Simulation summary

Formula, Space group, Method, Average Bader volume of Ba [Å3], Average Bader volume of Mg [Å3], Average Bader volume of S [Å3]
MgBaS₂, No. 129, r2SCAN+rVV10, 27.9, 5.6, 34.0